Simulation summary

orthorhombic ordered Hf$_{0.5}$Zr$_{0.5}$O$_2$ (Cmmm), Cr substituting for Hf (Cr$_{\mathrm{Hf}}$)
functional: DFT-r2SCAN
r$_{min}$(Cr–O), charge state q = +2: 1.72 Å
chromium displacement from the lattice site in the +2 charge state: 0.24 Å
r$_{min}$(Cr–O), charge state q = -2: 2.08 Å
chromium displacement from the lattice site in the -2 charge state: 0.00 Å

orthorhombic disilicon dinitride oxide (Cmc2$_1$), Cr substituting for Si (Cr$_{\mathrm{Si}}$)
functional: DFT-r2SCAN
r$_{min}$(Cr–O), charge state q = -2: 1.91 Å
chromium displacement from the lattice site in the -2 charge state: 0.33 Å
r$_{min}$(Cr–N), charge state q = -3: 1.98 Å
chromium displacement from the lattice site in the -3 charge state: 0.50 Å
r$_{min}$(Cr–O), charge state q = -4: 2.02 Å
chromium displacement from the lattice site in the -4 charge state: 0.61 Å

m-zirconium(IV) oxide, Cr interstitial defect (Cr$_{\mathrm{i}}$)
functional: DFT-HSE06
r$_{min}$(Cr–O), charge state q = +4: 1.78 Å
r$_{min}$(Cr–O), charge state q = +3: 1.90 Å
r$_{min}$(Cr–O), charge state q = +2: 1.93 Å
r$_{min}$(Cr–O), charge state q = +1: 1.97 Å
r$_{min}$(Cr–O), charge state q = 0: 1.99 Å
r$_{min}$(Cr–O), charge state q = -1: 2.00 Å

anatase (titanium(IV) oxide), Cr substituting for Ti (Cr$_{\mathrm{Ti}}$)
functional: DD-RSH-CAM
remark: this charge state isn't settled
r$_{min}$(Cr–O), charge state q = -1: 1.98 Å
chromium displacement from the lattice site in the -1 charge state: 0.00 Å

tetragonal barium metatitanate (P4mm), Cr substituting for Ba (Cr$_{\mathrm{Ba}}$)
functional: DFT-r2SCAN
remark: the perfect host is probably unstable at 0 K
r$_{min}$(Cr–O), charge state q = 0: 2.00 Å
chromium displacement from the lattice site in the 0 charge state: 1.25 Å

ferroelectric LiNbO3 (R3c), interstitial Cr
functional: DFT-r2SCAN
r$_{min}$(Cr–O), charge state q = +2: 1.98 Å

alpha-Ga2O3 (R-3c), Cr on Ga's site
functional: DFT-HSE06
r$_{min}$(Cr–O), charge state q = +3: 1.65 Å
chromium displacement from the lattice site in the +3 charge state: 0.01 Å
r$_{min}$(Cr–O), charge state q = +2: 1.64 Å
chromium displacement from the lattice site in the +2 charge state: 0.06 Å
r$_{min}$(Cr–O), charge state q = +1: 1.85 Å
chromium displacement from the lattice site in the +1 charge state: 0.06 Å

B-Ta2O5 (C2/c), Cr on Ta's site
functional: DD-RSH-CAM
r$_{min}$(Cr–O), charge state q = +1: 1.54 Å
chromium displacement from the lattice site in the +1 charge state: 0.12 Å
r$_{min}$(Cr–O), charge state q = 0: 1.76 Å
chromium displacement from the lattice site in the 0 charge state: 0.18 Å
r$_{min}$(Cr–O), charge state q = -1: 1.88 Å
chromium displacement from the lattice site in the -1 charge state: 0.16 Å

normal spinel magnesium aluminium oxide, Cr substituting for Al (Cr$_{\mathrm{Al}}$)
functional: DD-RSH-CAM
r$_{min}$(Cr–O), charge state q = -1: 2.05 Å
chromium displacement from the lattice site in the -1 charge state: 0.00 Å

paratellurite (tellurium(IV) oxide), Cr substituting for Te (Cr$_{\mathrm{Te}}$)
functional: DD-RSH-CAM
r$_{min}$(Cr–O), charge state q = -1: 1.82 Å
chromium displacement from the lattice site in the -1 charge state: 0.22 Å
r$_{min}$(Cr–O), charge state q = -2: 2.00 Å
chromium displacement from the lattice site in the -2 charge state: 0.28 Å